Calculated properties

compound; space group; case; theory; electron affinity (EA) [eV]; experiment
GaSb (110) surface; -; 8.8 Å film; revPBE; 3.90; electron affinity 4.06 eV (single crystal, (110) face, photoelectric threshold minus gap)
GeSi2N4 (010) surface; P21/m; 4.4 Å film; DFT (PBEsol); 5.24; -
rhombohedral perovskite BiAlO3 (11-20) surface; -; 5.4 Å film; HSE06@PBE; 2.43; -
Al5PAs3Sb (010) surface; Imm2; 4.1 Å film; DFT (PBEsol); 3.69; -
In2S3; R-3c; (10-11) surface, 5.5 Å film; PW91; 4.76; -
NaMgF3; Pnma; (001) surface, 8.0 Å film; r2SCAN meta-GGA; 1.67; -
Mg2ZnO3 (11-20) surface; P-3m1; 9.0 Å film; PBE+D3; 3.34; -
BN; P-6m2; sheet, 3 layers; optB88-vdW; 1.82; BN (cubic, F-43m): electron affinity -0.3 eV